Simulation summary

## AlGeNi<sub>2</sub> (P4/mmm, No. 123)
HSE06 hybrid DFT results
remark: doubtful: the cell and its end members may not have kept one structure
energy of mixing from NiAl and NiGe in the Pm-3m structure: -47.59 meV/atom